Q: What does r²SCAN give for BrNi<sub>2</sub>Po<sub>2</sub> (No. 166)?
A: The mass density is 8.95 g cm⁻³, the energy above the convex hull of competing phases is 91 meV atom⁻¹, the cohesive energy E<sub>c</sub> is 3.16 eV atom⁻¹ and the total DOS at the Fermi energy is 0.41 per eV per atom.

Q: What does r2SCAN+rVV10, averaged at 300 K give for BaCd2As2 (P63/mmc)?
A: The mean hole effective mass m<sub>h</sub>* is 0.16 m_e.

Q: What does r2SCAN+rVV10 give for Cl<sub>3</sub>CsSn (No. 194)?
A: The formation energy per atom is -1.6 eV atom⁻¹.

Q: What does r2SCAN+rVV10 give for AlO<sub>4</sub>V (No. 12)?
A: The static dielectric constant ε<sub>0</sub> is 20.

Q: What does a learned potential, quasi-harmonic to first order, on a structure that the potential relaxed and DFT didn't give for CaTaN2 (R-3m)?
A: The average linear thermal expansion coefficient at 300 K (machine-learning potential) is 8.3 ×10⁻⁶ K⁻¹, the average linear CTE (300–1000 K, MLIP) is 9.6 ×10⁻⁶ K⁻¹, the thermodynamic Grüneisen parameter at 300 K computed with a machine-learned interatomic potential is 1.93, the thermal pressure coefficient at 300 K from a machine-learning potential is 5.21 MPa/K, the MLIP-predicted coefficient of thermal expansion α<sub>a</sub> at 300 K is 8.0 ×10⁻⁶ K⁻¹ and the coefficient of thermal expansion in the b direction at 300 K calculated with a machine learning interatomic potential is 8.0 ×10⁻⁶ K⁻¹.

Task: estimate the r2SCAN+rVV10 result for Na<sub>2</sub>O<sub>3</sub>Ti (No. 15).
Answer: mass density 3.64 g cm⁻³, energy above the convex hull of competing phases -22 meV atom⁻¹ and cohesive energy E<sub>c</sub> 5.32 eV atom⁻¹
Measurements on Na2O3Ti (phase not stated) find a density of 3.19 g/cm³.

Q: What does a learned potential, Reuss's bound at 300 K, on a structure that the potential relaxed and DFT didn't give for Li<sub>2</sub>MoZn<sub>7</sub> (No. 65)?
A: The bulk modulus in the Reuss approximation at 300 K computed with a machine-learned force field is 71.9 GPa.

Task: estimate the GGA-PBEsol result for monoclinic O<sub>2</sub>Zr (temperature: 300).
Answer: lattice thermal conductivity along the most conductive direction at 300 K from the Boltzmann transport equation with PBEsol 11.34 W m⁻¹ K⁻¹, lattice thermal conductivity along the least conductive direction at 300 K (BTE, PBEsol) 8.42 W m⁻¹ K⁻¹, ratio of κ<sub>ph</sub> in the most conductive direction to that in the least conductive (300 K, Boltzmann equation, PBEsol) 1.35, directionally averaged isotopically pure lattice thermal conductivity κ<sub>lat</sub> at 300 K from the Boltzmann transport equation with the PBEsol functional 10.19 W m⁻¹ K⁻¹, PBEsol average phonon linewidth normalized by frequency at 300 K 1.6 % and MFP above which phonons contribute half of κ<sub>L</sub> at 300 K from the Boltzmann transport equation with PBEsol 24.2 nm